[PET-OMat-S (machine-learned potential)] monoclinic In7P2As3Sb2 (Cm, No. 8): polycrystalline shear modulus in the Voigt-Reuss-Hill approximation = 24.30 GPa, Hill-averaged Young's modulus = 61.96 GPa, VRH Poisson's ratio = 0.275, Vickers hardness (empirical model) = 3.670 GPa, isotropic aggregate VP = 3.885 km s⁻¹, shear sound speed (polycrystalline) = 2.166 km s⁻¹